First-principles data

compound & symmetry & system & theory & DOS within ~0.4 eV of EF [states/eV per atom] \\
\hline
YCuSi & Pmmm & neutral Cu vacancy (V_Cu), 24-atom supercell & HSE06 & 0.381 \\
YAgAl & P31m & - & optB86b-vdW & 0.603 \\